1. InGaCdO4 (space group R3m), V_In[0], 28-atom host supercell: PBE net spin moment of the cell 3 μB, largest spin moment on one atom 0.399 μB
2. YTiAl2O6 (space group R3), Pb substituting for Al (site 1 of 2), 12.5% Pb: r2SCAN (remark: doubtful) net spin moment of the cell 3 μB
3. In4Se3S (space group C2/m), Pb_In (site 4 of 4), with 6.25% lead: PBE0 (remark: doubtful) net spin moment of the cell 0.489 μB, largest spin moment on one atom 0.047 μB
4. Sn2S3Te (space group Ima2), Sb_Sn (next to 4 S and 2 Te), 1/8 substitution: PBE (remark: doubtful) net spin moment of the cell 0.117 μB, largest spin moment on one atom 0.031 μB
5. RbKCl2 (space group P4/mmm), Sr_Rb, with 25% strontium: LDA (remark: doubtful) net spin moment of the cell 0.116 μB, largest spin moment on one atom 0.010 μB
6. WMoS2Se2 (space group P-6m2), Fe_Mo, with 25% iron: rev-vdW-DF2 net spin moment of the cell 2.002 μB, largest spin moment on one atom 1.801 μB
7. Ba2SrO3 (space group P-3m1), La_Ba, with 12.5% lanthanum: LAK (remark: doubtful) net spin moment of the cell 0.019 μB, largest spin moment on one atom 0.002 μB
8. SnSiO4 (space group C222_1), V_Sn[0], 24-atom host supercell: r2SCAN+D3(BJ)-ATM net spin moment of the cell 4 μB, largest spin moment on one atom 0.686 μB
9. PbBr2 (space group P3m1), neutral Br-on-Pb antisite (site 2 of 3), 36-atom cell: rVV10 net spin moment of the cell 0.952 μB, largest spin moment on one atom 0.214 μB
10. magnesium chromite (space group I4_1/amd), F_O, 1/16 substitution: r2SCAN net spin moment of the cell 1 μB, largest spin moment on one atom 2.694 μB
11. MgAl2HfO6 (space group Imm2), Bi_Mg, 1/4 substitution: WC net spin moment of the cell 1 μB, largest spin moment on one atom 0.085 μB
12. S (space group P3121), Bi substituting for S, 1 in 27: LDA net spin moment of the cell 1 μB, largest spin moment on one atom 0.451 μB
13. cesium fluorosilicate (space group Fm-3m), Cu_i[0], 36-atom host supercell: r2SCAN net spin moment of the cell 1 μB, largest spin moment on one atom 0.333 μB
14. GeSb2Se2Te2 (space group R3m), V_Ge[0], 28-atom host supercell: rev-vdW-DF2 (remark: doubtful) net spin moment of the cell 0.287 μB, largest spin moment on one atom 0.032 μB
15. zircon-type yttrium arsenate, As_i[0], 36-atom host supercell: PBEsol net spin moment of the cell 1 μB, largest spin moment on one atom 0.083 μB
16. CdInAlO4 (space group Imma), N_O (next to 1 Al, 1 Cd and 2 In), 1/16 substitution: RPBE net spin moment of the cell 1 μB, largest spin moment on one atom 0.608 μB
17. ZrHf2N4 (space group Pm), neutral F interstitial, 28-atom cell: PBEsol net spin moment of the cell 1 μB, largest spin moment on one atom 0.420 μB
18. WMoSe4 (space group P-6m2), N substituting for Se (next to 3 W), 1 in 16: LDA (remark: doubtful) net spin moment of the cell 0.000 μB, largest spin moment on one atom 0.000 μB
19. SnSi4C5 (space group P3m1), V_Si[0] (site 2 of 4), 30-atom host supercell: PBE (remark: doubtful: the moment doesn't fit the electron count, so bands are partly filled on this k-mesh) net spin moment of the cell 1.659 μB, largest spin moment on one atom 0.280 μB
20. InGa5P5Sb (space group P3m1), P_Ga[0] (site 4 of 5), 36-atom host supercell: MS2 (remark: doubtful) net spin moment of the cell 0.444 μB, largest spin moment on one atom 0.033 μB
21. TiSiC2 (space group P3m1), Fe_Si (site 4 of 4), 1/12 substitution: PBEsol net spin moment of the cell 4 μB, largest spin moment on one atom 2.577 μB
22. cubic STO (space group Pm-3m), Ti_Sr[0], 40-atom host supercell: PBEsol net spin moment of the cell 1.994 μB, largest spin moment on one atom 1.293 μB
23. nickel gallium sulfide, Sn_Ga in a sheet, 1/8 substitution: PBE (remark: not the ground state) net spin moment of the cell 6.99 μB, largest spin moment on one atom 1.276 μB
24. GaAl5P3As3 (space group P3m1), neutral Al vacancy (site 2 of 5), 48-atom cell: LDA net spin moment of the cell 1.097 μB, largest spin moment on one atom 0.101 μB